First-principles data

- BaNi3Ag2 (P6/mmm): DFT-r2SCAN ρ_calc 8.247 g/cm³, nearest-neighbor distance averaged over all atoms 2.706 Å, cell parameter a 5.396 Å, c 4.225 Å, mean distance d_avg of the 8 nearest atoms from the Ni site 2.661 Å
- CuGePTe (R3m): DFT-r2SCAN ρ_calc 5.295 g/cm³, nearest-neighbor distance averaged over all atoms 2.345 Å, cell parameter a 4.014 Å, c 19.88 Å, mean distance d_avg of the 4 nearest atoms from the Te site 2.528 Å
- SrAu4P2 (R-3m): DFT-r2SCAN ρ_calc 11.10 g/cm³, nearest-neighbor distance averaged over all atoms 2.636 Å, cell parameter a 4.453 Å, c 24.50 Å, average distance from the Au site to the atoms in its nearest-neighbour shell 2.854 Å
- Cu5Pt (P-62m): DFT-r2SCAN ρ_calc 11.61 g/cm³, nearest-neighbor distance averaged over all atoms 2.573 Å, cell parameter a 4.478 Å, c 4.223 Å, mean distance d_avg of the 12 nearest atoms from the Cu site 2.584 Å
- AlHg2CuSe2S2 (Fmm2): DFT-r2SCAN ρ_calc 6.291 g/cm³, nearest-neighbor distance averaged over all atoms 2.394 Å, cell parameter a 7.963 Å, b-axis lattice constant 8.108 Å, c 11.67 Å, mean separation ⟨d⟩ between sulfur and its 4 closest neighbors 2.440 Å
- Ag2NiIr2 (R-3m): DFT-r2SCAN ρ_calc 14.95 g/cm³, nearest-neighbor distance averaged over all atoms 2.667 Å, cell parameter a 2.734 Å, c 33.91 Å, mean distance d_avg of the 12 nearest atoms from the Ag site 2.759 Å
- Be2Cd2MgTe5 (I-4m2): DFT-r2SCAN ρ_calc 5.087 g/cm³, nearest-neighbor distance averaged over all atoms 2.648 Å, cell parameter a 4.318 Å, c 31.70 Å, mean distance d_avg of the 4 nearest atoms from the Be site 2.526 Å
- BeSr2As2 (Cmc2_1): DFT-r2SCAN ρ_calc 4.159 g/cm³, nearest-neighbor distance averaged over all atoms 2.603 Å, cell parameter a 4.111 Å, b-axis lattice constant 17.41 Å, c 7.457 Å, average distance from the As site to the atoms in its nearest-neighbour shell 2.305 Å
- Sn4Se3Te (Pmmm): DFT-r2SCAN ρ_calc 6.107 g/cm³, nearest-neighbor distance averaged over all atoms 3.024 Å, cell parameter a 4.318 Å, b-axis lattice constant 6.123 Å, c 8.631 Å, mean distance d_avg of the 6 nearest atoms from the Sn site 3.056 Å
- In6S2Se2Te5 (C2/m): r²SCAN+D3(BJ) ρ_calc 6.006 g/cm³, nearest-neighbor distance averaged over all atoms 2.714 Å, cell parameter a 21.44 Å, b-axis lattice constant 4.079 Å, c 10.09 Å, ∠(a, c) of the conventional cell 103.8 deg
- RuVGe (P-6m2): DFT-r2SCAN ρ_calc 8.909 g/cm³, nearest-neighbor distance averaged over all atoms 2.529 Å, cell parameter a 4.164 Å, c 2.788 Å, mean distance d_avg of the 14 nearest atoms from the V site 2.780 Å
- Li2O (P42/mnm), started as P42/mnm: DFT-PBEsol ρ_calc 1.760 g/cm³, nearest-neighbor distance averaged over all atoms 1.890 Å, cell parameter a 4.288 Å, c 3.065 Å, shortest Li–X distance (X any atom) 1.890 Å; vs experiment: Li2O (Fm-3m): density 2.02 g/cm³
- In3BP4 (P-4m2): DFT-r2SCAN ρ_calc 4.577 g/cm³, nearest-neighbor distance averaged over all atoms 2.383 Å, cell parameter a 3.871 Å, c 11.60 Å, mean distance d_avg of the 4 nearest atoms from the In site 2.507 Å
- Mo2O2I7Br (P1): rVV10 ρ_calc 5.436 g/cm³, nearest-neighbor distance averaged over all atoms 2.449 Å, cell parameter a 7.160 Å, b-axis lattice constant 7.206 Å, c 7.602 Å, mean distance d_avg of the 2 nearest atoms from the Mo site 1.900 Å
- CuV (Pmma): DFT-PBEsol ρ_calc 7.883 g/cm³, nearest-neighbor distance averaged over all atoms 2.433 Å, cell parameter a 4.221 Å, b-axis lattice constant 2.433 Å, c 4.696 Å, mean distance d_avg of the 12 nearest atoms from the Cu site 2.578 Å
- K3RbIn2Sb2 (Pm): DFT-PBEsol ρ_calc 3.843 g/cm³, nearest-neighbor distance averaged over all atoms 3.243 Å, cell parameter a 6.844 Å, b-axis lattice constant 5.849 Å, c 8.006 Å, ∠(a, c) of the conventional cell 114.3 deg